Within r2SCAN, triclinic Li2IrO3 (space group P-1) is found to have an electron effective mass of 5.90 electron masses.
monoclinic KRuV2O8 (space group C2/m) was studied in r2SCAN, where its electron effective mass equals 2.10 electron masses.
cubic GaMo4Se8 was studied in r2SCAN, where its electron effective mass equals 11.00 electron masses.
monoclinic Rb2Hg3UBr6 (space group C2/m) was studied in r2SCAN+rVV10, where its electron effective mass equals 22.00 electron masses.
Within r2SCAN+U+rVV10, triclinic Fe(O2)F2 (space group P-1) is found to have an electron effective mass of 13.00 electron masses.
Within r2SCAN, trigonal CsKBiF6 (space group P-31c) is found to have an electron effective mass of 35.00 electron masses.
triclinic MnP2S8 (space group P-1) was studied in r2SCAN+rVV10, where its electron effective mass equals 7.40 electron masses.
Within r2SCAN, monoclinic Rb4RuO5 (space group C2) is found to have an electron effective mass of 20.00 electron masses.
monoclinic K2CrF8 (space group C2/m) was studied in r2SCAN, where its electron effective mass equals 19.00 electron masses.
Within r2SCAN, monoclinic SnSb3(PO4)4 (space group Pm) is found to have an electron effective mass of 6.70 electron masses.
cubic InMo4S8 (space group F-43m) was studied in r2SCAN, where its electron effective mass equals 19.00 electron masses.
monoclinic Pb2UCl8 (space group C2/m) was studied in r2SCAN+rVV10, where its electron effective mass equals 14.00 electron masses.
Within r2SCAN, trigonal RbFeIO6 (space group P312) is found to have an electron effective mass of 21.00 electron masses.
Cs4RuO5 (space group C2) was studied in r2SCAN, where its electron effective mass equals 27.00 electron masses.
Within r2SCAN, orthorhombic Ca5NbN4F2 (space group Amm2) is found to have an electron effective mass of 1.00 electron masses.
Within r2SCAN+U, monoclinic Li4NiSbO6 (space group C2) is found to have an electron effective mass of 7.00 electron masses.
BaLa2CoS5 (space group I4/mcm) was studied in r2SCAN, where its electron effective mass equals 3.20 electron masses.
Within r2SCAN+U, NaSr3MoO6 (space group C2/c) is found to have an electron effective mass of 2.10 electron masses.
rhombohedral FrPoF6 (space group R-3m) was studied in r2SCAN, where its electron effective mass equals 8.00 electron masses.
Within r2SCAN+U, monoclinic Na3Co2PdO6 (space group C2) is found to have an electron effective mass of 3.20 electron masses.
Within r2SCAN+U+rVV10, monoclinic FeO3 (space group C2/m) is found to have an electron effective mass of 2.10 electron masses.
hexagonal Ba5Sb3 (space group P6_3/mcm) was studied in r2SCAN+rVV10, where its electron effective mass equals 0.66 electron masses.
Within r2SCAN+U, monoclinic Mn3SiS2F6 (space group C2) is found to have an electron effective mass of 0.62 electron masses.
triclinic NiSnOS (space group P-1) was studied in r2SCAN, where its electron effective mass equals 1.10 electron masses.
Ba2BiF8 (space group Imm2) was studied in r2SCAN, where its electron effective mass equals 29.00 electron masses.
Within r2SCAN+U, orthorhombic CaCoO(AsO4) (space group P2_12_12_1) is found to have an electron effective mass of 13.00 electron masses.
tetragonal Cs3Ca2Cl6 (space group I4/mmm) was studied in r2SCAN+rVV10, where its electron effective mass equals 3.10 electron masses.